Computed values

| Formula | Symmetry | lab value | Theory | Remark | Result |
|---|---|---|---|---|---|
| monoclinic TiOS | P21/m | - | r²SCAN+rVV10 | elastically unstable | D_calc 3.23 g/cm^3 |
| CoRh4Ga3 | Pmmm | - | r2SCAN | - | D_calc 10.6 g/cm^3 |
| tetragonal Sn2GaAu3 | I4/mmm | - | r2SCAN | elastically unstable | D_calc 11.4 g/cm^3 |
| tetragonal SrGeP | P4/nmm | - | r²SCAN+rVV10 | - | D_calc 4.08 g/cm^3 |
| Ba2Ti3S8 | C2/m | - | r²SCAN+rVV10 | - | D_calc 3.50 g/cm^3 |
| monoclinic AmCoO3 | C2/m | - | r²SCAN+U | - | D_calc 10.32 g/cm^3; energy of formation including the spin-orbit interaction -2.183 eV atom⁻¹ |
| monoclinic TiGaLaO5 | C2/c | - | r2SCAN | - | D_calc 5.47 g/cm^3 |
| orthorhombic VCrZnO4 | Imma | - | r²SCAN+U | - | D_calc 5.26 g/cm^3 |
| Sr6NiZn | Amm2 | - | r2SCAN | elastically unstable | D_calc 3.00 g/cm^3 |
| cubic Pd3Np | Pm-3m | - | r2SCAN | - | D_calc 13.2 g/cm^3 |
| cubic Au4GeBi | F-43m | - | r2SCAN | - | D_calc 14.4 g/cm^3 |
| tetragonal GaZn5 | P4/mmm | - | r2SCAN | elastically unstable | D_calc 7.40 g/cm^3 |
| monoclinic BiIrSr4 | C2/c | - | r2SCAN | - | D_calc 5.69 g/cm^3 |
| tetragonal CuIr3La2As4 | P-4m2 | - | r2SCAN | - | D_calc 10.8 g/cm^3 |
| tetragonal Ti2SrBaO6 | P4/mmm | - | r2SCAN | - | D_calc 5.61 g/cm^3 |
| orthorhombic Sr2Si3 | Cmcm | Sr2Si3 (phase not stated): density 3.197 g/cm³ (X-ray) | r2SCAN | - | D_calc 3.50 g/cm^3 |